Calculated properties

DFT (r2SCAN) gives monoclinic Ba3 Fe10 O20 Sn1(100) surface in C2/m a molecular adsorption energy of CH4 with the functional used of -0.18 eV.